Calculated properties

PBEsol ΔSCF on r2SCAN+rVV10 geometries predicts that a Cl atom (in CH3Cl2Si; bonded to Si, and to Cu of the surface) of reacted SiMeCl3 (split into CH3Cl2Si (on Cu) and Cl (on Cu)) on uncovered (111) face of copper (surface coverage 1.14 nm⁻²) (remark: not checked against measurements; other products may be lower) has a core-level Cl 2p3/2 binding-energy shift (relative to Cl bonded to Si in gaseous SiMeCl3, after adding the adsorbate-free surface's work function) of -2.38 eV. optB88-vdW//PBE0-D3(BJ) gives the gas-phase reaction SiCl3OC(CH3)(CHC(CH3)(O)) → CH3CCC(CH3)O + SiCl3OH (remark: the same calculation in ωB97M-V missed its lab check on main-group barriers) an activation enthalpy at 298 K (one step) of 283.5 kJ mol⁻¹. HSE06 + transition-state theory with a kT/h prefactor predicts that three-coordinated Si defect (2 × Si, 1 × O neighbors) near the interface of Si(001) with a SiO₂/HfO₂ stack, SiO₂ next to the Si (0.6 Å into the Si from interface 1, the upper (001) face of Si against SiO2, total charge 0, reaction: Si-H → H in one of that atom's back bonds) (remark: one path at one site in one model; this method missed its lab check) has a log10 of the forward rate constant (s⁻¹) from the ZPE-corrected barrier at 125 °C of -14.4 and a log10 of the forward rate constant (s⁻¹) from the ZPE-corrected barrier at 400 °C of -3.0. r2SCAN+rVV10//rev-vdW-DF2 predicts that the elementary step CH₂N* → HCN* + H* at the Hf/N-terminated (100) surface of HfN (remark: not checked against measurements; the program warned about an electronic state) has a reaction energy for separately adsorbed reactants and products of -0.42 eV.